Calculated properties

We ran HSE12s on the (010) surface of Zr2CoSi2 (zirconium cobalt silicide) (space group No. 12) (thickness t = 5.8 Å) (remark: doubtful: it includes the strain energy of another functional's geometry) and found that its surface energy is 2.62 J/m².
We ran PBEsol on the (001) surface of V-W compound VW (space group No. 74) (thickness t = 4.3 Å) and found that its surface energy is 3.28 J/m².
When the (110) surface of UNi2In (space group Fm-3m) (6.8 Å film) is calculated with PET-OMat-S (machine-learned potential), the surface energy is 1.21 J/m².
We ran PBEsol on the (10-10) surface of MnHfSb2 (manganese hafnium antimonide) (space group No. 164) (thickness t = 6.9 Å) and found that its surface energy is 1.08 J/m².
When the (010) surface of BeCdHgTe3 (space group Cm) (6.5 Å film) is calculated with HSE06, the surface energy is 0.22 J/m².
When the (0001) surface of Ti-V-Mo compound Ti2VMo2 (space group No. 166) (thickness t = 13.5 Å) is calculated with MACE-MPA-0 (machine-learned potential), the surface energy is 2.33 J/m².
We ran OFR2 on Pd2GeSi(110) surface (space group No. 99) (thickness t = 14.5 Å) (remark: doubtful: it includes the strain energy of another functional's geometry) and found that its surface energy is 0.82 J/m².
When HfZrN2O(100) surface (space group No. 107) (thickness t = 6.0 Å) is calculated with PBEsol, the surface energy is 1.20 J/m².
We ran LDA on the (110) surface of La3Ni2Si3 (space group Cmcm) (7.6 Å film) (remark: doubtful: it includes the strain energy of another functional's geometry) and found that its surface energy is 1.41 J/m².
When the (001) surface of MnSe2O5 (space group C2/c) (7.6 Å film) is calculated with LDA (remark: doubtful: it includes the strain energy of another functional's geometry), the surface energy is 0.36 J/m².
We ran r2SCAN on the (110) surface of VCrMnSi (vanadium chromium manganese silicide) (space group No. 216) (thickness t = 8.0 Å) (remark: doubtful) and found that its surface energy is 2.29 J/m².
We ran HSE06 on the (11-20) surface of Al4N2PAs (space group P3m1) (5.3 Å film) (remark: doubtful: it includes the strain energy of another functional's geometry) and found that its surface energy is 0.61 J/m².